Simulation summary

Formula	Symmetry	System	Functional	Remark	Result
benitoite-type BaSi4O9	-	Ga incorporated on the Si sublattice (6-fold site), 1 in 8	r2SCAN meta-GGA	-	a-axis lattice constant 6.603 Å; unit-cell parameter c 9.556 Å; average distance from the dopant site to its 6 nearest neighbors 1.958 Å; volume change per atom 4.714 %
Sn2In3Pd3Cu4	Cm, no. 8	-	r2SCAN meta-GGA	doubtful: the cells may differ in a second way, such as a distortion that only some of them made, so their differences needn't come from the stated change	a-axis lattice constant 7.571 Å; b 4.371 Å; unit-cell parameter c 13.94 Å
PtRb2H6	Fm-3m, no. 225	-	DFT (PBEsol)	-	a-axis lattice constant 8.425 Å
ZrSHCl	R3m	-	HSE06+D3	-	a-axis lattice constant 3.484 Å; unit-cell parameter c 19.50 Å; theoretical density 3.883 g/cc; mean nearest-neighbour distance 2.301 Å; mean interlayer distance 6.500 Å